Simulation summary

| compound | symmetry | system | theory | remark | result |
|---|---|---|---|---|---|
| Al3Cu3Co | #44 | - | DFT-PBE | - | theoretical bandgap 0.0 eV |
| CuInO | #67 | 6 GPa | DFT-PBEsol | doubtful | lattice parameter a 6.041 angstrom; unit-cell parameter b 8.820 angstrom; (V − V0)/V0 -13.41 % |
| WHfO4 | #65 | under uniaxial strain of -3% in the [001] direction | PET-MAD-S 1.6 (machine-learned potential) | - | mean atomic volume 12 Å3/atom |
| ordered Be5Zn0.5Cd0.5O6 | #1 | +3% biaxial strain parallel to (010), zero out-of-plane strain | HSE06@PBE | - | theoretical min. direct gap 4.660 eV |
| ordered Si0.375Ge0.625 | #8 | - | DFT-PBEsol | doubtful: the gap is so narrow that the bands may be crossed or inverted | theoretical bandgap 0.1 eV |
| In3AlP2As2 | R3m | on the lattice of Ga3AlP2As2 | TPSS | - | hole effective mass (harmonic mean over directions) 0.223 m0 |
| CuNi6Co | #123 | under uniaxial strain of -0.8% in the [001] direction | DFT-PBE | - | DOS within ~0.2 eV of EF 1.150 states/eV per atom; spin polarisation near the Fermi level -70.70 %; largest local spin magnetic moment μ_spin 1.769 μB |
| AgIn | P-3m1 | - | TPSS | doubtful: the k-mesh, or the interpolation on it, may be too coarse | DOS within ~0.2 eV of EF 0.287 states/eV per atom; mean Fermi velocity ⟨vF⟩ 10.12 10⁵ m/s |